Simulation summary

Crystal, Case, Method, Remark, Result
Ni(iPr-amd)2 adsorbed on Ni-terminated δ-Ni2Si(100) (axes b < a < c), "iPr-amd: N,N'-diisopropylacetamidinate", r²SCAN+rVV10//rev-vdW-DF2, the same calculation in rev-vdW-DF2 missed its lab check, "adsorbate binding energy (negative = attractive) -3.63 eV; ΔEf [Ni(s), CH4(g), NH3(g), H2(g) reference] 13.21 eV"
cyclo[CH2CH2CH2CHCH] adsorbed on Al/Ni-terminated NiAl(110), -, optB88-vdW//rev-vdW-DF2, the same calculation in rev-vdW-DF2 missed its lab check, adsorbate binding energy (negative = attractive) -0.60 eV; formation energy referenced to gas-phase CH4 and H2 4.21 eV
InCl3 on the hydroxylated (001) facet of anatase-phase TiO2 carrying 4.7 terminal OH groups per nm², "adsorbed without dissociation, 0.78/nm²", ωB97M-V//r²SCAN+rVV10, "not checked against measurements; the real surface's reconstruction is left out; counts from the monomer, though the vapour can be largely dimers", "electronic adsorption energy ΔE_ads, exothermic negative -1.72 eV"
adsorbed CH2CCH2 on Cu(111), -, rev-vdW-DF2, this method missed its lab check, adsorbate binding energy (negative = attractive) -0.63 eV; formation energy referenced to gas-phase CH4 and H2 4.08 eV
AlMe3 adsorbed on a free monolayer of h-BN, "coverage 0.74 per nm², intact", r²SCAN+rVV10, "not checked against measurements; counts from the monomer, though the vapour can be largely dimers", "electronic adsorption energy ΔE_ads, exothermic negative -0.59 eV"
O2 on Cl-precovered Rh(111) (6.0 Cl/nm²), supercell area of 1.01 nm², RPBE//rev-vdW-DF2, the same calculation in rev-vdW-DF2 missed its lab check on clean surfaces, adsorbate binding energy (negative = attractive) -0.48 eV
"EtSH adsorbed on Si(110), with one H on each top Si atom", "coverage 0.80 per nm², intact", r²SCAN+rVV10, not checked against measurements, "electronic adsorption energy ΔE_ads, exothermic negative -0.28 eV"
HBr adsorbed on Mo(110), -, optB88-vdW//rev-vdW-DF2, the same calculation in rev-vdW-DF2 missed its lab check, adsorbate binding energy (negative = attractive) -0.50 eV